We ran MACE-MPA-0 (machine-learned potential) on Ta2WMoC4 (No. 156) and found that its average volume per atom is 10.9 A^3/atom.

When Cs2K2CdAs2 (No. 166) is calculated with DFT (PBEsol), the calculated VBM–CBM gap is 0.58 eV.

When La7Bi3N2 (I4/mmm) is calculated with WC, the DOS within ~0.4 eV of EF is 0.782 states/eV per atom.

We ran HSEsol on a neutral Ca vacancy in a sheet of Ca2PbBr6 (27-atom cell) and found that its E_vac − E_CBM is 6.52 eV.